DFT results

orthorhombic intermetallic TiGa$_{2}$Sn$_{2}$ (Immm)
functional: DFT-r2SCAN
density: 6.64 g/cm³
energy above competing phases: 83 meV/atom
cohesive energy: 3.58 eV/atom
states at Fermi level: 0.37 per eV per atom

monoclinic magnesium tin oxide MgSn$_{2}$O$_{5}$ (Pm), no spin
functional: r2SCAN+U+rVV10
density: 6.22 g/cm³

tetragonal In$_{2}$FeSe$_{3}$S (P4$_{1}$)
functional: HSE06+D3
density: 5.67 g/cm³

hexagonal bismuth orthoborate (P6$_{3}$22)
functional: r2SCAN+rVV10
density: 6.84 g/cm³
cohesive energy: 5.44 eV/atom

tetragonal intermetallic SrV$_{3}$In$_{5}$ (P4/nmm)
functional: DFT-r2SCAN
density: 6.02 g/cm³
energy above competing phases: 162 meV/atom
cohesive energy: 3.18 eV/atom
states at Fermi level: 0.62 per eV per atom

LaInGa2O6 (Ibca)
functional: r2SCAN+rVV10
density: 6.47 g/cm³
energy above competing phases: 45 meV/atom
cohesive energy: 5.50 eV/atom

monoclinic magnesium manganese silicide Mg$_{2}$Mn$_{3}$Si (C2)
functional: DFT-r2SCAN
density: 4.18 g/cm³
energy above competing phases: 92 meV/atom
cohesive energy: 3.06 eV/atom
states at Fermi level: 0.67 per eV per atom

tetragonal strontium titanium oxide SrTiO$_{2}$ (P4/nmm)
functional: r2SCAN+U
density: 4.68 g/cm³
energy above competing phases: 91 meV/atom
states at Fermi level: 0.16 per eV per atom

triclinic strontium gold tin fluoride SrAuSnF$_{7}$ (P-1)
functional: DFT-r2SCAN
density: 4.69 g/cm³
energy above competing phases: 83 meV/atom
cohesive energy: 4.20 eV/atom

orthorhombic barium gallium oxide Ba$_{2}$GaO$_{3}$ (Cmc2$_{1}$)
functional: DFT-r2SCAN
density: 5.59 g/cm³
cohesive energy: 5.03 eV/atom

rhombohedral diiridium trioxide (R-3c)
functional: DFT-r2SCAN
density: 13.06 g/cm³
energy above competing phases: 375 meV/atom
cohesive energy: 5.03 eV/atom

tetragonal nickel aluminum germanide NiAlGe$_{2}$ (P4/nmm), no spin
functional: DFT-r2SCAN
density: 6.01 g/cm³
cohesive energy: 4.20 eV/atom
states at Fermi level: 0.275 per eV per atom

monoclinic tricopper diborate (P2$_{1}$/c)
functional: r2SCAN+U
density: 4.94 g/cm³

NpPd2Sb (P4/mmm)
functional: r2SCAN+rVV10
density: 11.66 g/cm³
energy above competing phases: 264 meV/atom
cohesive energy: 4.67 eV/atom
states at Fermi level: 0.57 per eV per atom

tetragonal zirconium rhenium silicide ZrReSi (P4/nmm)
functional: DFT-r2SCAN
density: 10.01 g/cm³
energy above competing phases: 246 meV/atom
cohesive energy: 6.55 eV/atom
states at Fermi level: 0.81 per eV per atom

monoclinic intermetallic Fe$_{4}$Ni$_{2}$Pt (C2/m)
functional: DFT-r2SCAN
density: 10.42 g/cm³
energy above competing phases: 86 meV/atom
cohesive energy: 4.90 eV/atom
states at Fermi level: 0.70 per eV per atom

Bi2SnO6 (Pna21)
functional: DFT-r2SCAN
density: 8.44 g/cm³
energy above competing phases: 38 meV/atom
cohesive energy: 4.09 eV/atom

rhombohedral nickel scandium oxide NiSc$_{3}$O$_{6}$ (R-3)
functional: r2SCAN+U
density: 4.27 g/cm³
energy above competing phases: 31 meV/atom

triclinic yttrium molybdenum nitride YMo$_{2}$N$_{5}$ (P-1)
functional: DFT-r2SCAN
density: 6.39 g/cm³
energy above competing phases: 86 meV/atom
cohesive energy: 5.69 eV/atom
states at Fermi level: 0.21 per eV per atom

triclinic yttrium metaborate (P-1)
functional: r2SCAN+rVV10
density: 3.81 g/cm³
energy above competing phases: 6 meV/atom
cohesive energy: 7.05 eV/atom

W5Ge3 (I4/mcm)
functional: DFT-r2SCAN
density: 15.62 g/cm³
cohesive energy: 6.21 eV/atom
states at Fermi level: 0.50 per eV per atom

monoclinic ZrY$_{2}$GeTe$_{6}$ (C2)
functional: r2SCAN+rVV10
density: 5.60 g/cm³
energy above competing phases: 57 meV/atom
cohesive energy: 4.50 eV/atom

BaY2Te4 (C2/m)
functional: r2SCAN+rVV10
density: 5.05 g/cm³
energy above competing phases: 49 meV/atom
cohesive energy: 4.79 eV/atom

tetragonal niobium oxide Nb$_{3}$O$_{7}$ (I4/mmm)
functional: DFT-r2SCAN
density: 4.64 g/cm³
energy above competing phases: 15 meV/atom
cohesive energy: 6.77 eV/atom
states at Fermi level: 0.23 per eV per atom